Calculated properties

* an As vacancy near the interface of HfO2 on Ga-terminated GaAs(001), 7.6 Å into the GaAs from interface 1, the upper cation-terminated (001) face of GaAs against HfO2, at a site bonded to 4 Ga: DFT (r2SCAN) (remark: one site in one model; shallow levels aren't counted; the defect moves or rebonds away from this site) lowest-energy charge state with the Fermi level at the GaAs valence band edge 1 e, stable charge state at the CBM of GaAs -3 e
* the product complex of the gas-phase ligand exchange Ru(C2H5)Cp(CO)2 + TiCl4 → RuCpCl(CO)2 + Ti(C2H5)Cl3, singlet: ωB97X-D3(BJ) S$_{rel}$ (298 K, 1 bar, separated reactants as zero) -161.6 J/(mol K), sum of Hirshfeld atomic charges Σq over the fragment from reactant 1 0.34 e
* ZrN (Fm-3m), K migration by the vacancy mechanism, on Zr's site, paired with a vacancy of Zr: PBEsol on r2SCAN geometries (remark: not checked against measurements; activation energies built on it missed their lab check) migration barrier in all three dimensions 4.22 eV, E$_{saddle}$,max (solute hops) − E$_{min}$ (solute–vacancy pair) 2.49 eV
* thermal ALD of Rh on the Rh(211) surface from alternating pulses of [RhCl(PF₃)₂]2 and O₂, doses: 10 Pa for 2 s then 100 Pa for 10 s, with 5 s purges: a mean-field microkinetic model on RPBE//rev-vdW-DF2 (worse than guessing on published processes) (remark: this model missed its lab check; every site acts as a step edge in the model; crowding rests on a rough rule; saturation is unsure, as dense layers rebuild the surface; etching; that may be false, as this functional puts deposition too far uphill; the outcome rests on a by-product's vapour pressure, which is very unsure; etching may be this functional's error) net GPC (Rh, 400 °C) -0.17 atoms/nm²
* low-cristobalite SiO$_{2}$(101) (single-silanol coverage: 4.9 nm⁻²), band of the Si-O stretch of OH bonded to Si (mixed with the bend of OH bonded to Si; motion of the slab's own bonds; 5 modes per cell) at the reacting site before the step O-H* + BCl3 → O-BCl2* + HCl, 1.6 nm² cell: r2SCAN+rVV10 (remark: such values missed their lab check in r2SCAN+rVV10) lower end of the band's harmonic frequency range 891 cm⁻¹, harmonic wavenumber of the highest mode in the band 957 cm⁻¹
* Si–Ge bond oxidation by aqueous H$_{2}$O$_{2}$/HF in the Si(GeH$_{3}$)$_{3}$-GeH$_{3}$ cluster model of SiGe, 3 further explicit waters, etchant at 1 mol/L, its parts already together, one-step oxidation: r2SCAN-D4/SMD//B3LYP-D4 (remark: this method missed its lab check) complexation free energy at 25 °C (reactant complex minus separated reactants) 26.0 kJ/mol, Gibbs free energy of activation from the separated reactants, Si–O and Ge–O forming, Si–Ge and O–O breaking, 4 H transferred, T = 25 °C 100.1 kJ/mol, ΔG$_{PC}$ relative to isolated reactants (T = 25 °C) -379.4 kJ/mol
* amorphous InGaZnO4 of low density (5.24 g/cm³), O atom (bonded to 1 In and 2 Ga; 2.55 Å from the defect) at an O vacancy with one H 2.1 Å away (charge -1; as H on metal; the missing O was bonded to 2 Ga and 1 Zn; the metals nearest to the vacant site are Ga at 1.4 Å, Ga at 1.4 Å, Zn at 1.9 Å, Ga at 3.8 Å and In at 3.8 Å): LAK on r2SCAN geometries (remark: such values missed their lab check; a learned potential made the glass; metals trap two of the electrons, and in HSE06 such forms are almost never as stable as charge +1) nuclear quadrupole coupling constant C_Q of ¹⁷O 4.78 MHz
* zinc-blende GaAs (F-43m), O on As's site next to O on As's site, charge +2, C2v symmetry, local vibrational mode: the highest of 6, shared by the defect's O and O: PBEsol at r2SCAN's lattice vibrational wavenumber in the harmonic approximation using a cell with 64 sites and a single k point 429 cm⁻¹